MoO2Cl2 adsorbed on the silicon-terminated (112) face of tetragonal MoSi2 already covered with 7.3 hydrogen atoms per square nanometer (1.24 nm² cell) was studied in rev-vdW-DF2 (remark: the surface itself rearranges; the layer rearranges into a higher form than its reference, and a lower one may exist; an adsorbed state may be short-lived; it may split as it lands), where its q_Bader(ads) equals -2.07 e, its ΔΦ (after minus before adsorption) equals 0.32 eV and its largest harmonic frequency of the adsorbed species equals 655 1/cm.
Within rev-vdW-DF2, atomic H adsorbed on Al/Ni-terminated NiAl(110) precovered with 10.7 O per nm² (0.94 nm² cell) (remark: the surface itself rearranges) is found to have a q_Bader(ads) of -0.43 e, a ΔΦ (after minus before adsorption) of 0.08 eV and a largest harmonic frequency of the adsorbed species of 1338 1/cm.
Within rev-vdW-DF2, COOH on Al-terminated Al3Ti(110) is found to have a q_Bader(ads) of -0.96 e, a work-function difference between the surface with and without the adsorbate, one adsorbate per 1.4 nm² of -0.01 eV and a largest harmonic frequency of the adsorbed species of 3595 1/cm.
Within rev-vdW-DF2, C2 adsorbed on Si-terminated CoSi2(111) precovered with 16.1 Si per nm² (1.12 nm² cell) is found to have a q_Bader(ads) of -1.50 e, a ΔΦ (after minus before adsorption) of 0.07 eV and a largest harmonic frequency of the adsorbed species of 1870 1/cm.
Within rev-vdW-DF2, MoI on Si-terminated Mo3Si(110) is found to have a q_Bader(ads) of 0.04 e, a work-function difference between the surface with and without the adsorbate, one adsorbate per 1.35 nm² of 0.33 eV and a largest harmonic frequency of the adsorbed species of 253 1/cm.
benzotriazole adsorbed on bare cubic TaN(100), distorted (coverage 0.65 per nm², intact) was studied in r2SCAN+rVV10 (remark: the thin slab distorts; the surface is metastable, as it has a lower form), where its total Bader charge summed over the adsorbate atoms, net of nuclear charge equals -1.05 e and its change in surface work function due to the adsorbate equals -0.04 eV.
SiMe3Cl adsorbed on bare β-Si3N4(0001) (coverage 0.67 per nm², intact) was studied in r2SCAN+rVV10 (remark: the surface is metastable, as it has a lower form; at best metastable, as a reacted form is lower in r2SCAN+rVV10), where its total Bader charge summed over the adsorbate atoms, net of nuclear charge equals 0.04 e and its adsorption-induced vacuum level shift equals -1.09 eV.
Within rev-vdW-DF2, atomic H adsorbed on Al/Co-terminated CoAl(110) is found to have a q_Bader(ads) of -0.42 e, a work-function difference between the surface with and without the adsorbate, one adsorbate per 0.91 nm² of -0.01 eV and a largest harmonic frequency of the adsorbed species of 1129 1/cm.
Within r2SCAN+rVV10, AlCl3 adsorbed on bare bixbyite In2O3(111) (coverage 0.56 per nm², intact) is found to have a total Bader charge summed over the adsorbate atoms, net of nuclear charge of 0.05 e and an adsorption-induced vacuum level shift of 0.69 eV.
Within rev-vdW-DF2, cyclo-[C(C(C)(CH2))CCC(CH2)CHCH] on Ru(10-15) is found to have a q_Bader(ads) of -1.63 e, a work-function difference between the surface with and without the adsorbate, one adsorbate per 1.69 nm² of -0.43 eV and a largest harmonic frequency of the adsorbed species of 3094 1/cm.
Within r2SCAN+rVV10, octamethylcyclotetrasiloxane adsorbed on bare Cu(111) (coverage 0.67 per nm², intact) is found to have a total Bader charge summed over the adsorbate atoms, net of nuclear charge of -0.06 e and a change in surface work function due to the adsorbate of -0.54 eV.
Within rev-vdW-DF2, CH3N adsorbed on Ni/Si-terminated NiSi(010) (axes b < a < c) is found to have a q_Bader(ads) of -1.36 e, a work-function difference between the surface with and without the adsorbate, one adsorbate per 1.16 nm² of -0.37 eV and a largest harmonic frequency of the adsorbed species of 3003 1/cm.